DFT results

ZnGeCl6, Ge_Zn (q = 0) in a sheet, supercell of 32 atoms; GGA-PBE; z_max − z_min of the atomic positions 2.828 Å; mean outward relaxation of the nearest neighbours around the defect 0.169 Å; maximum host-atom displacement 0.179 Å
InGaTe2, V_In (q = 0) (site 2 of 2) in a sheet, supercell of 36 atoms; GGA-PBE; z_max − z_min of the atomic positions 5.383 Å; mean outward relaxation of the nearest neighbours around the defect 0.121 Å; maximum host-atom displacement 0.869 Å
HfSSe, S_Se (q = 0) in a sheet, supercell of 36 atoms; r²SCAN; z_max − z_min of the atomic positions 3.214 Å; mean outward relaxation of the nearest neighbours around the defect -0.010 Å; maximum host-atom displacement 0.027 Å
magnesium diiodide, V_Mg (q = 0) in a sheet, supercell of 36 atoms; GGA-PBEsol; z_max − z_min of the atomic positions 3.388 Å; mean outward relaxation of the nearest neighbours around the defect 0.051 Å; maximum host-atom displacement 0.079 Å